Calculations on the gas-phase EI fragmentation pathway MoF$_{4}$(OH) + e⁻ → MoF$_{3}$(OH) + F⁺ + 2e⁻ with CCSD(T)//ωB97X-D3(BJ) (remark: not checked against measurements; some of this molecule's thresholds have a large triples correction) yield a thermochemical threshold energy at 0 K of 21.66 eV.
With HSE06 on r²SCAN geometries, we obtain for an O atom (bonded to 1 In and 3 Zn; 3.00 Å from the defect) at interstitial H (charge +1; as a hydroxyl; nearest metals Zn at 2.2 Å, Zn at 2.6 Å, In at 2.6 Å, In at 2.7 Å and In at 2.8 Å) in a-InGaZnO (In:Ga:Zn = 4:2:3) (remark: such values missed their lab check; a learned potential made the glass) a quadrupole coupling C_Q of ¹⁷O of 2.40 MHz.
Calculations on Mg in place of one Al atom 2.5 Å below the Al/Sc-terminated Al3Sc(111) surface with r²SCAN+rVV10 on rescaled rev-vdW-DF2 geometries (remark: the same calculation in rev-vdW-DF2 missed its lab check on pure metals) yield a substitution energy (Mg taken from solid Mg, Al returned to solid Al) of 0.69 eV and a segregation energy (from the like site 4.9 Å deep, negative if this site is favored) of 0.06 eV.
Calculations on wurtzite-type AlN with scandium substituted on 25% of the cation sites ((0001) film, biaxial strain ε = +3%, one quasi-random cation arrangement in an Al$_{36}$Sc$_{12}$N$_{48}$ cell) with LDA (remark: not checked against measurements) yield a lattice constant a of 3.299 Å and a lattice constant c of 4.735 Å.
With optB88-vdW//r²SCAN+rVV10, we obtain for the reaction SiMe2(NMe2)2 → SiMe2(NMe2)* + NMe2* (SiMe2(NMe2)2 = bis(dimethylamino)dimethylsilane) on clean ruthenium (0001) surface (1.01 nm² of surface per supercell) (remark: not checked against measurements) a reaction energy (from the separated reactants to the adsorbed products) of -1.83 eV.
With optB88-vdW//rev-vdW-DF2, we obtain for the reaction MoF5(g) + 5/3 (CH3)3CNH2(g) → Mo(s) + 5/3 CH3C(CH2)CH3(g) + 5/6 N2(g) + 5 HF(g) (remark: this method missed its lab check, putting depositions too far uphill) an electronic reaction energy of 3.43 eV, a reaction free energy with each gas at 1 bar (200 °C) of -0.08 eV, a reaction free energy with each gas at 1 bar (300 °C) of -0.74 eV and a reaction free energy with each gas at 1 bar (400 °C) of -1.40 eV.
Calculations on the gas-phase dissociative ionization e⁻ + MoCpCl(CO)3 → MoCp(CO)3 + Cl⁺ + 2 e⁻ with PBE0-D3(BJ)//ωB97X-D3(BJ) (remark: not checked against measurements) yield a thermochemical threshold energy at 0 K of 16.05 eV.
Calculations on TiO$_{2}$ anatase ((001) layer biaxially strained by +1%, I41/amd space group) with r²SCAN+rVV10 (remark: not checked against measurements) yield a mean bond length of Ti of 1.952 Å, a shortest bond of Ti of 1.943 Å, an effective coordination number of Ti of 6, a largest displacement of Ti from its ideal site of 0.00 Å and a largest displacement of O from its ideal site of 0.02 Å.
Calculations on C on Si's site next to interstitial C in diamond cubic Si in Fd-3m (charge 0, spin 1, about D2d symmetry) with HSE06 (remark: such values missed their lab check; not corrected for spin contamination) yield a zero-field splitting D (spin-spin part only) of -493 MHz and a size of the zero-field splitting E (spin-spin part only) of 0.00 MHz.
With HSE06+rVV10 on r²SCAN+rVV10 geometries, we obtain for one Cu atom on free-standing monolayer 1H-WSe2 with two neighbouring Se vacancies in the upper face (where it lands from above, in a periodic sheet of 79 atoms) a highest filled level relative to the vacuum (on the atom's side) of -4.95 eV and a lowest empty level relative to the vacuum (on the atom's side) of -4.09 eV.
With binary-encounter-Bethe (BEB) theory on Hartree-Fock orbitals with an ωB97M-V threshold, we obtain for gaseous LuO (name: lutetium monoxide) (remark: not checked against measurements; Hartree-Fock's electronic state may differ from DFT's) a total electron-impact ionization cross section at 8 eV of 0.323 Å², a total electron-impact ionization cross section at 10 eV of 0.813 Å², a total electron-impact ionization cross section at 12 eV of 1.51 Å², a total electron-impact ionization cross section at 15 eV of 2.59 Å², a total electron-impact ionization cross section at 20 eV of 3.85 Å² and a total electron-impact ionization cross section at 30 eV of 5.23 Å².
With r²SCAN, we obtain for the fcc Ir(001) / 6.8 O atoms per nm² / fcc Ir(001) junction (listed from the bottom up, close-packed rows parallel) (remark: an idealized interface) a net Bader charge per area of the O of -5.6 e/nm².